Formula  Case  Functional  Remark  Oxygen K-edge XAS onset (0.25 Mb cross-section threshold) [eV]  O K-edge XAS intensity-weighted average energy (IWAE, 528–548 eV) [eV]  Photon energy of the 1st of 3 absorption maxima at the oxygen K edge [eV]  Photon energy of O K-edge absorption peak 2 of 3 [eV]  Energy of the 3rd of 3 peaks in the O K-edge XAS spectrum [eV]
amorphous InGaZnO4  O atom (neighbours Ga at 1.96 Å (which has 4 O), Ga at 2.00 Å (4 O), Ga at 2.02 Å (5 O), In at 2.17 Å (5 O); 2.41 Å from the defect) at an O vacancy (charge +2; the missing O was bonded to 1 In, 2 Ga and 1 Zn; nearest metals In at 2.3 Å, Zn at 2.3 Å, Ga at 2.4 Å, Ga at 2.7 Å and Ga at 2.9 Å), spectral broadening 1 eV, measured ZnO peak used as the energy calibration standard  r2SCAN with half a core hole  such values missed their lab check; a learned potential made the glass; includes a lasting rearrangement of the glass  532.78  539.00  535.2  537.9  544.1